[r2SCAN on r2SCAN+rVV10 geometries] Ru(0001) surface with a 1/4 ML p(2×2) oxygen adlayer in hcp hollow sites, surface Ru atom (bonded to H and 9 Ru; 1.2 Å below the adsorbate-free surface's top heavy atom; one of 2 alike) beside reacted SiH3 (split into SiH2 (on O and Ru) and H (on Ru)), adsorbed at an areal density of 0.99/nm² (remark: other products may be lower): Bader charge of Ru (ground state) = 0.05 e, Bader charge of Ru (with the core hole, counting its charge) = -0.24 e, range of the initial-state Ru 3d5/2 shifts over the like atoms (highest less lowest) = 0.16 eV